the gas-phase reaction Li(C5Me5) → Li + C5Me5 was studied in PBE0-D3(BJ), where its Li-C distance to the leaving ligand in the reactant equals 2.072 Å, its total Wiberg-Mayer bond order to the leaving ligand equals 0.20, its Bader charge on the leaving ligand in the reactant equals -0.86 e and its electronic dissociation energy to unrelaxed fragments equals 325 kJ/mol.